Computed values

Calculations on the product complex for the gas-phase ligand-exchange reaction ScCl<sub>3</sub> + SiH<sub>2</sub>I<sub>2</sub> → ScCl<sub>2</sub>I + SiH<sub>2</sub>ClI (singlet spin state) with ωB97X-D3(BJ) yield a r(Sc–Cl) of the scissile bond of 2.57 angstrom, a Sc-Cl Mayer bond order (bond broken by the reaction) of 0.42, a r(Si–I) of the scissile bond of 3.68 angstrom, a Si-I Mayer bond order (bond broken by the reaction) of 0.07, a Sc-I internuclear distance for the bond formed in going from reactants to products of 2.64 angstrom and a Sc-I Mayer bond order (bond formed by the reaction) of 1.04.

With DFT-HSE06, we obtain for an O vacancy holding two H in amorphous Ga<sub>2</sub>O<sub>3</sub> (remark: a learned potential made the glass; not checked against measurements) a σ over sites of the lowest single-step E<sub>a</sub> (2 M–H → H<sub>2</sub>, q = 0) of 0.22 eV, a site-to-site standard deviation of the lowest H hopping barrier, metal-to-metal hops, q = 0 of 0.37 eV and a σ over sites of the lowest single-hop ΔE‡ for 2 M–H → M–H + OH at q = 0 of 0.35 eV.

With r2SCAN+rVV10//rev-vdW-DF2, we obtain for the reaction 1/2 RuSi(s) + SiHCl3(g) → 1/4 Ru2Si3(s) + 3/4 SiCl4(g) + 1/2 H2(g) (remark: not checked against measurements) an electronic energy change of the reaction, ΔE of -0.12 eV, a reaction free energy at 200 °C with each gas at 1 bar of -0.19 eV, a reaction free energy at 300 °C with each gas at 1 bar of -0.20 eV and a reaction free energy at 400 °C with each gas at 1 bar of -0.21 eV.

With HISS, we obtain for Pd<sub>Si</sub> in beta-silicon nitride (M<sub>tot</sub> = 1 μ_B at q = +1, M<sub>tot</sub> = 2 μ_B at q = 0) (remark: the spin is unsure; such barriers missed their lab check, and real ones can be far lower) a classical hole trapping barrier from configuration-coordinate potential energy curves, defect charge 0 before capture of 0.00 eV and an activation barrier for capture of a hole at charge 0, Marcus model of 0.00 eV.

Calculations on an O atom (bonded to 1 Ga and 2 Zn; 3.66 Å from the defect) at interstitial H (charge +1; as a hydroxyl; nearest metals Zn at 2.6 Å, In at 2.6 Å, In at 2.7 Å, Ga at 3.4 Å and Ga at 3.4 Å) in amorphous InGaZnO4 (cooled at 270 K/ps) with DFT-r2SCAN (remark: such values missed their lab check; a learned potential made the glass) yield a ¹⁷O QCC (C_Q) of 5.43 MHz and a η<sub>Q</sub> of 0.70.

Calculations on Ir(H) Σ11 (113)/[1-10] symmetric tilt grain boundary, fcc Ir host with H at the boundary (Γ = 1/0.86 atoms/nm²) with DFT-PBEsol (remark: only its sign in r2SCAN was checked against measurements) yield a Rice-Wang embrittlement energy per solute atom, signed negative for embrittlers and positive for cohesion enhancers, solute not redistributed after cleavage of -1.22 eV.

With PBE0-D3(BJ), we obtain for gaseous WPhCl5 a r(W-C) between the central atom and the ligand of 2.135 angstrom, a shortest center-to-ligand W-Cl distance of 2.274 angstrom, a d<sub>max</sub>(W-Cl), center to ligand of 2.318 angstrom, an intrinsic atomic orbital (IAO) charge of the central W atom of 1.40 e and a net Bader charge on the W center of 2.54 e.

Calculations on interstitial O in amorphous In-Ga-Zn-O with an In:Ga:Zn atomic ratio of 10:1:1 (local structure when q = 0: peroxide unit, one O bound to Ga/In at 1.87/2.24 Å, the other to In/In at 2.21/2.30 Å) with DD-PBE0 (remark: a learned potential made the glass; not checked against measurements, and a related check on crystals missed; a single hole may be bound too weakly; one site in one model) yield a (1−/0) level's depth below the conduction band minimum of -0.12 eV, a (2−/1−) level's depth below the conduction band minimum of 1.33 eV, a (1−/0) level relative to the valence band maximum of 2.89 eV and a (2−/1−) level relative to the valence band maximum of 1.44 eV.

With r2SCAN+rVV10, we obtain for the etch step (*O)3SiBr + H2O(g) → (*O)2SiBr(OH) + *OH (H2O breaking the Si-O back bond) on α-cristobalite SiO<sub>2</sub> cut along the (101) plane and hydroxylated to 4.9 Q³ Si–OH groups per nm² (1.63 nm² supercell) a vacuum-aligned HOMO level of the starting slab of -7.97 eV, a vacuum-referenced lowest unoccupied eigenvalue of the slab prior to the step of -1.59 eV and a Δμ<sub>⊥</sub> per cell (initial surface → adsorbed products, outward positive) of 0.31 e Å.

With ωB97M-V//ωB97X-D3(BJ), we obtain for gaseous Zn(NMe2) (name: (dimethylamido)zinc) (remark: not checked against measurements) an ionization energy without geometry relaxation of 7.53 eV, a first adiabatic ionization energy of 7.27 eV, an EA_v of 1.22 eV, an EA_ad of 1.42 eV and a negative-ion vertical detachment energy of 1.62 eV.

With DFT (LDA), we obtain for tetragonal P42/nmc ZrO<sub>2</sub> with Ce substituting 6.25% of the cations (on a (001) polar-phase template at -3% epitaxial strain, in its own energetically favored orientation, one Zr<sub>30</sub>Ce<sub>2</sub>O<sub>64</sub> quasirandom configuration) (remark: the same calculation in r2SCAN+rVV10 missed its lab check) a mean static relative permittivity at constant strain of 33.8, a total (electronic + ionic) out-of-plane dielectric constant at fixed strain, with the fourfold axis normal to the film of 21.0, a minimum principal value of the static relative permittivity tensor at fixed strain of 21.0, a median principal value of the static relative permittivity tensor, constant strain of 37.0 and a largest principal static ε<sub>r</sub> at constant strain of 43.4.

With HSE06+rVV10 on r2SCAN+rVV10 geometries, we obtain for lone platinum atom on a free-standing one-layer 1T-HfS<sub>2</sub> membrane with two S vacancies, one in each face and as near each other as possible (adatom binding site, substrate supercell of 46 atoms) an energy of the highest occupied state referenced to the atom-side vacuum level of -5.01 eV and an energy of the lowest unoccupied state referenced to the atom-side vacuum level of -4.69 eV.

Calculations on germanium atoms randomly occupying silicon lattice sites in nickel monosilicide (Pnma) (6.2 defects per 100 lattice sites, i.e. 12% of the Si sublattice, static lattice, directionally averaged) with PBEsol + Kubo-Greenwood (remark: not checked against measurements; the extrapolation to zero broadening is over 20% unsure; may be somewhat high, as the method gives the perfect crystal a resistivity too) yield a residual electrical resistivity of 3.4 micro-ohm cm and a residual electrical resistivity normalized by defect concentration of 0.54 μΩ cm per % of sites.

With BEEF-vdW on rescaled rev-vdW-DF2 geometries, we obtain for iodine replacing one titanium atom 4.2 Å below the silicon-terminated (021) face of C49-TiSi<sub>2</sub> (axes a < c < b) (remark: the same calculation in rev-vdW-DF2 missed its lab check on pure metals; the real surface would probably be partly covered by its own adatoms; reference state: a host atom moved far off its site; reference state: metastable, as a structure with a displaced host atom lies over 1 eV lower) an E<sub>segr</sub> from a like site at 4.5 Å depth to this site (negative if exothermic) of 0.90 eV.

With r2SCAN-D4//ωB97X-D3(BJ), we obtain for gaseous SeOCl2 (name: dichlorooxoselenium) (remark: this method's mean absolute error is over its lab check's limit) an EA_ad of 2.90 eV.

With RPBE//rev-vdW-DF2, we obtain for the Ta(CH<sub>3</sub>O)<sub>3</sub>(NH)*-to-Ta(CH<sub>3</sub>OH)(CH<sub>3</sub>O)<sub>2</sub>N* step on an ε-TaN(10-11) slab terminated by N atoms (remark: this method puts whole depositions too far uphill) a reaction energy relative to isolated adsorbed species, without coadsorbate interactions of 0.62 eV.

Calculations on Si<sub>F</sub> in fluorite calcium fluoride with DFT-HSE06 yield a d<sub>min</sub>(Si–F), q = +1 of 1.83 angstrom, a displacement of Si from the lattice site in charge state +1 of 1.85 angstrom, a d<sub>min</sub>(Si–F), q = 0 of 2.14 angstrom, a displacement of Si from the lattice site in charge state 0 of 1.49 angstrom, a d<sub>min</sub>(Si–Ca), q = -1 of 2.56 angstrom and a displacement of Si from the lattice site in charge state -1 of 0.76 angstrom.

With DFT-r2SCAN, we obtain for an In atom (bonded to 7 O; 3.68 Å from the defect) at an O vacancy holding one H (charge -1; as H on metal; the missing O was bonded to 2 In and 2 Zn; nearest metals Ga at 1.6 Å, In at 1.6 Å, Zn at 2.1 Å, Ga at 3.2 Å and Zn at 3.4 Å) in amorphous In-Ga-Zn oxide (In:Ga:Zn = 3:1:1) (remark: such values missed their lab check, which had only other elements; a learned potential made the glass; it may ionize in a larger cell; metals trap two of the electrons, and in HSE06 such forms are almost never as stable as charge +1; the sign means little, as η is near 1) a ¹¹⁵In C_Q of -184 MHz and a η<sub>Q</sub> of 0.99.

Calculations on tetrakis(dimethylamido)hafnium adsorbed on a full inhibitor layer of chlorotrimethylsilane (bound by SiMe3Cl → SiC3H9* + Cl*; 2.0 per nm²) on clean W(110) surface (1.48 nm² surface unit cell) with rev-vdW-DF2//r2SCAN+rVV10 (remark: not checked against measurements; the inhibitors move aside, over an unknown barrier) yield an E<sub>ads</sub> of the molecule (negative = bound) of -0.83 eV.

Calculations on P42/nmc-phase ZrO<sub>2</sub> whose cation sites are 3.12% Zn and whose O sites are 1.56% vacant, the vacancies compensating the dopant (on a (111) polar-phase template at -2% epitaxial strain, in its own energetically favored orientation, one Zr<sub>31</sub>ZnO<sub>63</sub> quasirandom configuration) with HSE06 on r2SCAN+rVV10 geometries (remark: not checked against measurements) yield a calculated band gap E<sub>g</sub> (counting any defect levels) of 5.59 eV.

With DFT-PBEsol, we obtain for a Ruddlesden-Popper Sr<sub>2</sub>TiO<sub>4</sub> supercell (4 f.u.) in which Ca replaces 2 of the Sr atoms (lowest arrangement found, stress-free, space group Cm, the ideal Ruddlesden-Popper cell's axes a ≤ b, single domain at 0 K and fixed strain) (remark: the same calculation in r2SCAN+rVV10 missed its lab check; a very soft mode makes the permittivity uncertain along one axis; its symmetry isn't settled) a mean zero-frequency dielectric permittivity ε(0) of 69.9, a static dielectric constant along a of 85.9, a static ε<sub>r</sub> along b of 103 and a static dielectric constant along c of 20.6.

Calculations on the reaction Cu(Me-amd)* → Cu(CH3NC(CH3)NCH2)* + H* on Cu(111) (Me-amd: N,N'-dimethylacetamidinate) with rev-vdW-DF2 yield a d(C–H) at the transition state for the bond being cleaved of 1.79 angstrom, an absolute value of the transition-state imaginary frequency, frozen slab of 781 cm⁻¹, a q<sub>Bader</sub>(ads) at the TS of -0.20 e and a ZPE correction to E<sub>a</sub>,fwd of -0.21 eV.

With B2GP-PLYP-D3(BJ)//ωB97X-D3(BJ), we obtain for the gas-phase dissociative electron attachment e⁻ + Ir(EtCp)(C2H4) → Ir(C2H4)⁻ + EtCp (remark: not checked against measurements; a ground state's spin is unsure) a thermodynamic energy threshold E<sub>thr</sub> at 0 K of 3.75 eV.

Calculations on Al-site Ti at the symmetric tilt grain boundary with (101) boundary plane and [010] tilt axis in θ-CuAl<sub>2</sub> (one Al atom replaced by solute per 0.92 nm² of GB, 2.4 Å from the boundary plane) with DFT-r2SCAN (remark: not checked against measurements; a lower structure of the clean boundary exists) yield a segregation energy from substitutional solution in the CuAl<sub>2</sub> bulk (negative when the solute is bound) of -0.09 eV.